Computed values

With DFT (r2SCAN), we obtain for a (110)-oriented barium magnesium tetrafluoride surface in #36 (terminated by F over Ba, from the bulk band edges) an electron affinity of -0.53 eV.
Calculations on a vacancy on the Mg sublattice in Mg2SnGeP4 in #82 (2a (0, 0, 0)) with r²SCAN with HSE06 band edges yield a transition level above valence band (+2/+1) of 0.70 eV, a transition level below conduction band (+2/+1) of 1.58 eV, a transition level above valence band (-1/-2) of 0.99 eV and a transition level below conduction band (-1/-2) of 1.28 eV.